With r²SCAN, we obtain for an In atom (bonded to 5 O and 1 H; to 5 O without the defect; 2.23 Å from the defect) at an O vacancy holding two H (charge 0; as two H on metals; the missing O was bonded to 4 In; nearest metals In at 2.2 Å, In at 2.2 Å, In at 2.2 Å, In at 2.3 Å and In at 3.7 Å) in amorphous InGaZnO_x (In/Ga/Zn molar ratio 4/1/1) (remark: such values missed their lab check, which had only other elements; a learned potential made the glass; includes a lasting rearrangement of the glass; the sign means little, as η is near 1) a ¹¹⁵In NMR quadrupolar coupling parameter C_Q of 209 MHz and an EFG asymmetry parameter η of 1.

Calculations on an In atom (bonded to 5 O; to 6 O without the defect; 2.46 Å from the defect) at an O vacancy holding two H (charge +2; as one H on metal and a hydroxyl; the missing O was bonded to 1 In, 1 Ga and 2 Zn; nearest metals Ga at 1.8 Å, Zn at 2.1 Å, In at 2.5 Å, Zn at 2.9 Å and Zn at 3.5 Å) in amorphous InGaZnO_x (In/Ga/Zn molar ratio 4/2/3) with HSE06 on r²SCAN geometries (remark: such values missed their lab check, which had only other elements; a learned potential made the glass) yield a ¹¹⁵In NMR quadrupolar coupling parameter C_Q of 286 MHz.

With r²SCAN, we obtain for an In atom (bonded to 5 O; 3.97 Å from the defect) at an O vacancy holding one H (charge +1; as H on metal; the missing O was bonded to 3 In; nearest metals In at 2.1 Å, In at 2.3 Å, In at 2.6 Å, In at 2.9 Å and In at 3.3 Å) in amorphous InGaZnO_x (In/Ga/Zn molar ratio 5/1/6) (remark: such values missed their lab check, which had only other elements; a learned potential made the glass) a ¹¹⁵In NMR quadrupolar coupling parameter C_Q of 157 MHz and an EFG asymmetry parameter η of 0.40.

Calculations on an In atom (bonded to 5 O; 3.82 Å from the defect) at interstitial H (charge -1; as H on metal; nearest metals In at 1.8 Å, In at 2.0 Å, In at 2.8 Å, In at 3.2 Å and In at 3.3 Å) in amorphous In2O3 with r²SCAN (remark: such values missed their lab check, which had only other elements; a learned potential made the glass; usually not the lowest form at this charge) yield a ¹¹⁵In NMR quadrupolar coupling parameter C_Q of 341 MHz and an EFG asymmetry parameter η of 0.53.

Calculations on an In atom (bonded to 6 O; 3.34 Å from the defect) at an O vacancy holding one H (charge -1; as H on metal; the missing O was bonded to 3 In; nearest metals In at 2.1 Å, In at 2.2 Å, In at 2.3 Å, In at 2.6 Å and In at 3.6 Å) in amorphous In-Ga-Zn oxide (In:Ga:Zn = 10:1:1) with LAK on r²SCAN geometries (remark: such values missed their lab check, which had only other elements; a learned potential made the glass; it may ionize in a larger cell; metals trap two of the electrons, and in HSE06 such forms are almost never as stable as charge +1; the sign means little, as η is near 1) yield a ¹¹⁵In NMR quadrupolar coupling parameter C_Q of 120 MHz.

With LAK on r²SCAN geometries, we obtain for an In atom (bonded to 5 O; to 6 O without the defect; 2.61 Å from the defect) at an O vacancy (charge +2; the missing O was bonded to 3 In; nearest metals In at 1.9 Å, In at 2.1 Å, In at 2.6 Å, Zn at 2.9 Å and Zn at 3.3 Å) in amorphous indium-zinc oxide (1:1 In:Zn) (remark: such values missed their lab check, which had only other elements; a learned potential made the glass) a ¹¹⁵In NMR quadrupolar coupling parameter C_Q of -167 MHz.

Calculations on an In atom (bonded to 5 O at 2.09 to 2.19 Å) in amorphous indium-zinc oxide (5:1 In:Zn) (quenched, defect-free, sample ID 2) with r²SCAN with semicore states (remark: such values missed their lab check, which had only other elements; a learned potential made the glass) yield a ¹¹⁵In NMR quadrupolar coupling parameter C_Q of 264 MHz.

Calculations on an In atom (bonded to 5 O; 2.80 Å from the defect) at interstitial H (charge -1; as a hydroxyl; nearest metals Zn at 2.4 Å, Zn at 2.4 Å, Zn at 2.6 Å, Ga at 2.7 Å and Ga at 2.8 Å) in amorphous InGaZnO_x (In/Ga/Zn molar ratio 1/3/6) with LAK on r²SCAN geometries (remark: such values missed their lab check, which had only other elements; a learned potential made the glass; metals trap two of the electrons, and in HSE06 such forms are almost never as stable as charge +1; includes a lasting rearrangement of the glass) yield a ¹¹⁵In NMR quadrupolar coupling parameter C_Q of 133 MHz.

With LAK on r²SCAN geometries, we obtain for an In atom (bonded to 4 O; to 5 O without the defect; 2.85 Å from the defect) at interstitial H (charge -1; as H on metal; nearest metals In at 1.8 Å, Zn at 2.0 Å, In at 2.8 Å, Ga at 2.9 Å and Zn at 3.2 Å) in amorphous InGaZnO_x (In/Ga/Zn molar ratio 1/3/2) (remark: such values missed their lab check, which had only other elements; a learned potential made the glass; usually not the lowest form at this charge) a ¹¹⁵In NMR quadrupolar coupling parameter C_Q of 272 MHz.

With HSE06 on r²SCAN geometries, we obtain for an In atom (with a share of the trapped electrons; neighbours O at 2.20, 2.21 and 2.23 Å; H at 2.44 Å; nearest metal In at 2.96 Å; 1.91 Å from the defect) at an O vacancy holding one H (charge -1; as H on metal; the missing O was bonded to 4 In; nearest metals In at 1.9 Å, In at 2.2 Å, In at 2.3 Å, In at 2.7 Å and Zn at 2.9 Å) in amorphous In-Zn oxide (In:Zn = 1:2) (remark: such values missed their lab check, which had only other elements; a learned potential made the glass; it may ionize in a larger cell; metals trap two of the electrons, and in HSE06 such forms are almost never as stable as charge +1) a ¹¹⁵In NMR quadrupolar coupling parameter C_Q of 295 MHz and an EFG asymmetry parameter η of 0.86.

With r²SCAN, we obtain for an In atom (bonded to 6 O at 2.12 to 2.31 Å) in amorphous indium-gallium oxide (3:1 In:Ga) (quenched, defect-free, sample ID 1) (remark: such values missed their lab check, which had only other elements; a learned potential made the glass) a ¹¹⁵In NMR quadrupolar coupling parameter C_Q of -99 MHz and an EFG asymmetry parameter η of 0.37.

Calculations on an In atom (bonded to 5 O and 1 H; to 5 O without the defect; 2.44 Å from the defect) at interstitial H (charge -1; as H on metal; nearest metals Zn at 1.7 Å, In at 1.8 Å, In at 2.4 Å, In at 3.1 Å and Zn at 3.6 Å) in amorphous InGaZnO_x (In/Ga/Zn molar ratio 2/1/2) with HSE06 on r²SCAN geometries (remark: such values missed their lab check, which had only other elements; a learned potential made the glass; usually not the lowest form at this charge) yield a ¹¹⁵In NMR quadrupolar coupling parameter C_Q of -151 MHz.

Calculations on an In atom (bonded to 5 O; 3.92 Å from the defect) at an O vacancy holding two H (charge 0; as two H on metals; the missing O was bonded to 2 In, 1 Ga and 1 Zn; nearest metals In at 1.8 Å, Ga at 2.1 Å, Zn at 2.4 Å, In at 2.4 Å and In at 3.4 Å) in amorphous InGaZnO_x (In/Ga/Zn molar ratio 2/3/1) with LAK on r²SCAN geometries (remark: such values missed their lab check, which had only other elements; a learned potential made the glass; the sign means little, as η is near 1) yield a ¹¹⁵In NMR quadrupolar coupling parameter C_Q of -130 MHz.

With HSE06 on r²SCAN geometries, we obtain for an In atom (bonded to 5 O at 1.99 to 2.41 Å) in amorphous InGaZnO4 of low density (4.75 g/cm³) (defect-free, quenched sample 2) (remark: such values missed their lab check, which had only other elements; a learned potential made the glass) a ¹¹⁵In NMR quadrupolar coupling parameter C_Q of -347 MHz.

With r²SCAN with semicore states, we obtain for an In atom (bonded to 5 O at 2.10 to 2.26 Å) in amorphous InGaZnO_x (In/Ga/Zn molar ratio 2/2/1) (quenched, defect-free, sample ID 8) (remark: such values missed their lab check, which had only other elements; a learned potential made the glass) a ¹¹⁵In NMR quadrupolar coupling parameter C_Q of 219 MHz.

Calculations on an In atom (bonded to 4 O and 1 H; to 5 O without the defect; 1.97 Å from the defect) at an O vacancy holding one H (charge -1; as H on metal; the missing O was bonded to 3 In; nearest metals In at 1.6 Å, In at 2.1 Å, Ga at 3.1 Å, In at 3.5 Å and In at 3.6 Å) in amorphous indium-gallium oxide (1:1 In:Ga) with r²SCAN (remark: such values missed their lab check, which had only other elements; a learned potential made the glass; it may ionize in a larger cell; metals trap two of the electrons, and in HSE06 such forms are almost never as stable as charge +1) yield a ¹¹⁵In NMR quadrupolar coupling parameter C_Q of 282 MHz and an EFG asymmetry parameter η of 0.73.